Calculations on orthorhombic Lu$_2$NiSn$_6$ in #65 with r2SCAN+rVV10, from the optical spectrum yield an intraband plasma frequency of 4.80 eV.

Calculations on tetragonal BaAu$_2$Sb$_2$ in #129 with r2SCAN yield an RMS Fermi velocity v$_F$,rms of 6.57 10⁵ m/s and a ratio of the second-smallest to the smallest plasma frequency of 1.9.

With r2SCAN+U, we obtain for rhombohedral ZnNi$_2$MnO$_6$ in #146 a theoretical direct gap E$_g$^dir of 1.59 eV.

With r2SCAN, we obtain for orthorhombic CsLi$_2$Cl$_3$ in #44 (remark: without LO-TO splitting) a highest-frequency Γ mode without LO–TO splitting of 385 cm⁻¹.

With r2SCAN, we obtain for orthorhombic LaPdPt$_2$Au$_2$ in #65 a crystallographic density D$_x$ of 14.59 g cm⁻³, an E$_{coh}$ per atom of 5.05 eV per atom and a N(E$_F$) of 0.403 per eV per atom.

With r2SCAN+rVV10, we obtain for cubic BaPb$_3$S$_4$ in #221 a magnetic moment of 0.00 Bohr magnetons per atom.

Calculations on trigonal In$_2$MoS$_2$ in #156 with PBEsol yield an atomic volume of 20.9 Å³ per atom.

Calculations on monoclinic La$_2$CuTe$_4$ in #11 with r2SCAN+rVV10 yield an E$_{form}$ of -1.37 eV per atom.

With PET-OMat, anharmonic (SCPH), on a structure that the potential relaxed and DFT didn't, we obtain for hexagonal Ca$_3$GeO in #190 (temperature: 300) a lowest static phonon frequency in the supercell at 300 K (SCPH, machine-learned potential) of 21 cm⁻¹, a static frequency of the softest cell-doubling mode at 300 K (SCPH, machine-learned potential) of 33 cm⁻¹, an anharmonicity measure σ including zero-point motion at 300 K from SCPH with a machine-learned potential of 0.24, a vibrational free energy at 300 K from SCPH with a machine-learned potential of -13.1 meV atom⁻¹ and a lowest temperature of dynamical stability from SCPH with an MLIP of 0.0 K.

Calculations on MnP-type tungsten phosphide with phonons alone in PBEsol, at 300 K yield an electronic mean free path ℓ at T = 300 K of 4.9 nm.

Calculations on rhombohedral Na$_5$O$_2$ in #166 with r2SCAN+rVV10 yield an atomic volume of 18.0 Å³ per atom.

Calculations on tetragonal zirconium monoiodide in #129 with r2SCAN+rVV10 yield a width of the transparency window above the lowest plasmon of 0.00 eV, a spectral width of the hyperbolic region of 0.29 eV, a chroma in the L*a*b* color space of 10, a lightness in CIE L*a*b* colour space of 67, an a* value of -3 and a b* component in CIE L*a*b* color space of -9.

Calculations on rhombohedral Ta$_2$V$_3$Ga in #166 with r2SCAN yield an atomic volume of 14.9 Å³ per atom.

Calculations on BaZnPF in P4/nmm (element: Zn) with PBEsol, harmonic yield a lowest zone-centre optic phonon wavenumber calculated with PBEsol (negative when imaginary) of 75 cm⁻¹, a PBEsol wavenumber of the highest mode at q = 0 with no LO-TO correction of 317 cm⁻¹, a PBEsol frequency of the softest cell-doubling mode (negative values denote imaginary modes) of 44 cm⁻¹, a most negative imaginary-mode wavenumber calculated with the PBEsol functional (0 if none) of 0 cm⁻¹, a PBEsol highest phonon frequency ω$_{max}$ of 365 cm⁻¹ and a ⟨ω$_{ph}$⟩ from PBEsol of 175 cm⁻¹.

Calculations on cubic potassium perchlorate with HSE06 yield a theoretical band gap of 7.22 eV. Measurements on KClO4 (Pnma) find a band gap of 6.0 eV (approximate value).

Calculations on orthorhombic CsInSnTe$_4$ in #40 (temperature: 300) with Boltzmann equation in PET-MAD, on a structure that the potential relaxed and DFT didn't yield an average lattice thermal conductivity at 300 K from the Boltzmann transport equation with a machine-learned potential of 0.64 W/m·K, a BTE-calculated κ$_{latt}$ in the direction of easiest heat flow at 300 K (ML interatomic potential) of 1.26 W/m·K, a κ$_L$ along the lowest-κ direction at 300 K (MLIP, BTE) of 0.28 W/m·K, a κ$_L$,max/κ$_L$,min at 300 K (MLIP, BTE) of 4.45, a mean lattice contribution to the thermal conductivity at 300 K with all elements monoisotopic (Boltzmann equation, machine-learnt potential) of 0.64 W/m·K and a mode-averaged relative phonon linewidth ⟨Γ/ω⟩ (MLFF + BTE, 300 K) of 3.2 %.

Calculations on cubic TiCu$_4$Ag in #216 with PBE yield an atomic volume of 13.6 Å³ per atom.

Calculations on LiLaSiS₄ in No. 82 with r2SCAN+rVV10 yield an E$_{form}$ of -1.60 eV per atom.

Calculations on orthorhombic ScAgBe$_4$ in #65 with r2SCAN yield a magnetic moment of 0.00 Bohr magnetons per atom.

With r2SCAN+U+rVV10, we obtain for hexagonal AuCrO$_2$ in #194 a largest local moment of 2.46 μ_B, a spontaneous magnetization of 0.00 T and an energy of the lowest non-ferromagnetic order relative to the ferromagnetic state of -3.9 meV per magnetic atom.

Calculations on Heusler Pd$_2$HfAl with r2SCAN+rVV10 yield a magnetic moment of 0.00 Bohr magnetons per atom.

Calculations on BaPtH4 in Immm with r2SCAN+rVV10 yield an E$_{form}$ of -0.64 eV per atom.

With r2SCAN, we obtain for Ta₂CoNiH₃ in No. 8 a crystallographic density D$_x$ of 12.29 g cm⁻³, an E$_{coh}$ per atom of 4.75 eV per atom and a N(E$_F$) of 0.361 per eV per atom.

With r2SCAN, we obtain for monoclinic LiLa$_2$SbO$_6$ in #12 a static ε$_r$ of 23.4.